Calculations on the (102) surface of Pd4InSn (space group Pmc21) with DFT-r2SCAN yield a surface energy of 1.19 J/m².